Calculated properties

Measurements on TiO2 (P42/mnm) find a band gap of 3.0 eV (rutile, bulk). DFT (PBEsol) predicts that rutile TiO2 (P42/mnm) has a calculated band gap of 1.83 eV. GW (G0W0 from PBE) predicts that cristobalite-type BPO4 (I-4) has a calculated smallest direct gap of 10.69 eV.